Calculations on a Ta substitutional in diamond cubic Si in No. 227 (charge 0, spin 1/2, about D2d symmetry, nucleus: Si with 3 Si at 2.35 Å and 1 Ta at 2.51 Å, 2.51 Å from the atom with the most spin, mean of 4 alike) with r2SCAN on HSE06 geometries (remark: the isotropic part lacks core polarization) yield a ²⁹Si a_iso of 25.8 MHz and an anisotropic part b of the silicon-29 hyperfine interaction (where A∥ = a + 2b) of 0.75 MHz.